crystal; symmetry; system; functional; remark; isotropic HFCC for ¹³C [MHz]; dipolar ¹³C hyperfine coupling constant T (A∥ = a_iso + 2T) [MHz]
3C-SiC; F4̄3m, No. 216; Siᵢ center, 3C polytype, charge +1, spin 1/2, about Cs symmetry, nucleus: C with 4 Si at 1.89 to 1.91 Å, 2.68 Å from the atom with the most spin, mean of 2 alike; r2SCAN on HSE06 geometries; "this charge is never the stable one; the state is in doubt; in a test radical the isotropic part was over 25% off the all-electron value"; 25.2; 3.80